Simulation summary

| crystal | space group | functional | mean imaginary part of the interband dielectric function from 800 to 2500 nm |
|---|---|---|---|
| tetragonal AlGa₄Mg₂ | I4/mmm | DFT-r2SCAN | 46 |
| tetragonal Ga₂CoFe | P4/mmm | DFT-r2SCAN | 37 |
| tetragonal Sn₂ZnPdCa | I4̄m2 | DFT-r2SCAN | 18 |
| tetragonal Ti₈N₅ | P4̄m2 | DFT-r2SCAN | 42 |
| ThSb2 | P4/nmm | r2SCAN+rVV10 | 18 |
| WFe2Ni | I-4m2 | DFT-r2SCAN | 35 |
| tetragonal CdAu₃ | I4/mmm | DFT-r2SCAN | 39 |
| tetragonal SnLaCa₂ | P4/mmm | DFT-r2SCAN | 19 |